First-principles data

Calculations on the reaction O-H* + Ru(EtCp)2 → O-Ru(EtCp)* + EtCpH (Ru(EtCp)2 = bis(ethylcyclopentadienyl)ruthenium) at a full inhibitor layer of (dimethylamino)trimethylsilane (bound by SiMe3(NMe2) + H* → SiC3H9* + C2H7N; 2.5 per nm²), less one molecule per cell, on α-cristobalite SiO2(101) with 4.9 single silanols per nm² (1.63 nm² cell, gas at 10 Pa) with transition-state theory on HSE06-D3(BJ)//r2SCAN+rVV10 (remark: not checked against measurements; the separated products may be too high; with estimated vibrations) yield an Arrhenius activation energy for desorption of the gaseous product at 250 °C of 0.99 eV and a lg(k$_{des}$/s⁻¹) for gaseous product desorption, T = 250 °C of 8.2.
Calculations on the reaction NH2* + BuSH → SBu* + NH3 (BuSH = butanethiol) on amorphous Si3N4 with 4.3 NH2 and 4.3 NH per nm² (1.16 nm² cell, gas at 10 Pa) with transition-state theory on optB88-vdW//r2SCAN+rVV10 (remark: not checked against measurements; its edge-sharing tetrahedra may be unusually reactive; one patch of a glass that a learned potential made; the slab has a lower form) yield an Arrhenius activation energy for desorption of the gaseous product at 250 °C of 0.46 eV and a lg(k$_{des}$/s⁻¹) for gaseous product desorption, T = 250 °C of 10.4.